Calculated properties

amorphous Si3N4 with 4.3 NH2 and 4.3 NH per nm², carrying the product of Mo(CO)6 → Mo(CO)5* + CO, H2 adsorbed, 1.16 nm² periodic slab model by transition-state theory on HSE06-D3(BJ)//r2SCAN+rVV10 (remark: not checked against measurements; one patch of a glass that a learned potential made; the slab has a lower form) => Arrhenius E_a for molecular desorption at 250 °C 0.03 eV, log10(k_des/s⁻¹) for molecular desorption at 150 °C 12.5, log10(k_des/s⁻¹) for molecular desorption at 250 °C 12.5, log10(k_des/s⁻¹) for molecular desorption at 350 °C 12.6, log10(k_des/s⁻¹) for molecular desorption at 450 °C 12.6
non-crystalline SiO2 with 4.1 surface OH groups per square nanometer, (cyclopentadienyl)tris(dimethylamido)hafnium adsorbed on a full inhibitor layer of HCOOH (bound by HCOOH + OH* → CHO2* + H2O; 4.1 per nm²), less one molecule per cell,, 1.45 nm² periodic slab model by transition-state theory on r2SCAN+rVV10 (remark: not checked against measurements; one patch of a glass that a learned potential made; the slab has a lower form; with estimated vibrations) => Arrhenius E_a for molecular desorption at 250 °C 0.95 eV, log10(ν_des / s⁻¹) for desorption of the intact molecule at 250 °C 19.1, log10(k_des/s⁻¹) for molecular desorption at 150 °C 7.8, log10(k_des/s⁻¹) for molecular desorption at 250 °C 10.0, log10(k_des/s⁻¹) for molecular desorption at 350 °C 11.4
amorphous HfO2 with 6.7 OH per nm², methoxo(methyl)bis(methylcyclopentadienyl)hafnium adsorbed on a full inhibitor layer of butylphosphonic acid (bound by BuPO3H2 + OH* → PC4H10O3* + H2O; 3.3 per nm²), less one molecule per cell,, 1.19 nm² cell by transition-state theory on rev-vdW-DF2//r2SCAN+rVV10 (remark: not checked against measurements; one patch of a glass that a learned potential made; with estimated vibrations) => Arrhenius E_a for molecular desorption at 250 °C 1.04 eV, log10(k_des/s⁻¹) for molecular desorption at 150 °C 6.4, log10(k_des/s⁻¹) for molecular desorption at 250 °C 8.8, log10(k_des/s⁻¹) for molecular desorption at 350 °C 10.4
non-crystalline Al2O3 with 7.2 surface OH groups per square nanometer, trimethylaluminium adsorbed on a full inhibitor layer of bis(dimethylamino)dimethylsilane (bound by SiMe2(NMe2)2 + H* → SiC4H12N* + C2H7N; 1.8 per nm²), 1.11 nm² periodic slab model by transition-state theory on r2SCAN+rVV10 (remark: not checked against measurements; one patch of a glass that a learned potential made; the slab has a lower form; with estimated vibrations) => Arrhenius E_a for molecular desorption at 250 °C 1.67 eV, log10(ν_des / s⁻¹) for desorption of the intact molecule at 250 °C 19.9, log10(k_des/s⁻¹) for molecular desorption at 150 °C 0.0, log10(k_des/s⁻¹) for molecular desorption at 250 °C 3.8, log10(k_des/s⁻¹) for molecular desorption at 350 °C 6.4
clean Mo(110), H2O adsorbed on a full inhibitor layer of aniline (bound by aniline → C6H6N* + ½ H2; 2.6 per nm²), 1.54 nm² periodic slab model by transition-state theory on rev-vdW-DF2//r2SCAN+rVV10 (remark: r2SCAN+rVV10 missed its lab check on layers' densities and losses) => Arrhenius E_a for molecular desorption at 250 °C 0.13 eV, log10(k_des/s⁻¹) for molecular desorption at 150 °C 12.2, log10(k_des/s⁻¹) for molecular desorption at 250 °C 12.6, log10(k_des/s⁻¹) for molecular desorption at 350 °C 12.8, log10(k_des/s⁻¹) for molecular desorption at 450 °C 12.9
clean Ru(0001), bis(ethylcyclopentadienyl)ruthenium adsorbed on a full inhibitor layer of acetylacetone (enol) (bound by Hacac → C5H7O2* + ½ H2; 2.5 per nm²), less one molecule per cell,, 1.57 nm² periodic slab model by transition-state theory on optB88-vdW//r2SCAN+rVV10 (remark: not checked against measurements; with estimated vibrations) => Arrhenius E_a for molecular desorption at 250 °C 1.10 eV, log10(k_des/s⁻¹) for molecular desorption at 150 °C 5.2, log10(k_des/s⁻¹) for molecular desorption at 250 °C 7.7, log10(k_des/s⁻¹) for molecular desorption at 350 °C 9.4
clean Pt(111), tricarbonyl(trimethylenemethane)ruthenium adsorbed on a full inhibitor layer of trimethoxy(propyl)silane (bound by Si(nPr)(OMe)3 → SiC6H15O3* + ½ H2; 1.8 per nm²), 1.67 nm² periodic slab model by transition-state theory on r2SCAN+rVV10 (remark: not checked against measurements; with estimated vibrations) => Arrhenius E_a for molecular desorption at 250 °C 0.48 eV, log10(ν_des / s⁻¹) for desorption of the intact molecule at 250 °C 17.6, log10(k_des/s⁻¹) for molecular desorption at 150 °C 11.9, log10(k_des/s⁻¹) for molecular desorption at 250 °C 13.0
clean W(110), (cyclopentadienyl)trimethoxohafnium adsorbed on a full inhibitor layer of acetylacetone (enol) (bound by Hacac → C5H7O2* + ½ H2; 2.7 per nm²), less one molecule per cell,, 1.48 nm² periodic slab model by transition-state theory on r2SCAN+rVV10 (remark: not checked against measurements; with estimated vibrations) => Arrhenius E_a for molecular desorption at 250 °C 2.36 eV, log10(ν_des / s⁻¹) for desorption of the intact molecule at 250 °C 24.4, log10(k_des/s⁻¹) for molecular desorption at 150 °C -3.8, log10(k_des/s⁻¹) for molecular desorption at 250 °C 1.6, log10(k_des/s⁻¹) for molecular desorption at 350 °C 5.2